Calculated properties

We ran SevenNet-0 (machine-learned potential) on BaAlGaO3Cl2 (P-62c) and found that its lowest Γ-point phonon frequency excluding acoustic modes (imaginary reported as negative) is -146.6 cm^-1.
When InGa2P2As (I-4m2) is calculated with PET-OMAD-S (machine-learned potential), the lowest Γ-point phonon frequency excluding acoustic modes (imaginary reported as negative) is 65.44 cm^-1.